crystal & space group & case & theory & remark & result \\
\hline
trigonal Cd6SSeTe4 & P3m1, trigonal & - & PET-MAD-S 1.6 (machine-learned potential) & - & Hill-averaged shear modulus G$_H$ 9.50 GPa; Hill Young's modulus E$_H$ 26.45 GPa; elastic stiffness coefficient c$_{11}$ 57.36 GPa; elastic stiffness coefficient c$_{12}$ 35.11 GPa; elastic stiffness coefficient c$_{13}$ 29.07 GPa; elastic stiffness coefficient c$_{33}$ 69.69 GPa \\
rhombohedral ordered Zn$_{0.5}$Hg$_{0.5}$TiO$_3$ & R3, No. 146 & - & PBEsol & without LO-TO splitting & highest phonon wavenumber at q = 0 (without LO–TO splitting) 674 cm-1 \\
orthorhombic ordered W$_{0.75}$Mo$_{0.25}$Ta$_2$ & Immm, No. 71 & at 16 GPa & N12 & - & calculated band-gap energy 0.00 eV \\
paramontroseite VO$_2$ & - & +1.8% [001]/[100] shear strain & PBEsol & - & magnetic moment per atom 0.33 μB per atom \\
hexagonal ScV$_3$B$_8$ & P6/mmm, No. 191 & - & LDA+SOC & doubtful: it includes the strain energy of another functional's geometry & heat of formation -0.85 eV per atom \\
cubic TiRu$_2$ & Fd$\bar{3}$m, No. 227 & - & PBEsol & - & volume per atom 14.9 Å³/atom \\
trigonal Ga$_2$AlP$_2$As & P$\bar{3}$m1, No. 164 & at 4.5 GPa & HSE06 & - & D(E) averaged from about 0.2 eV below to about 0.2 eV above E$_F$ 0.270 states/eV per atom \\
SnSi3O8 & Immm & - & HSE06 & - & calculated band-gap energy 5.71 eV \\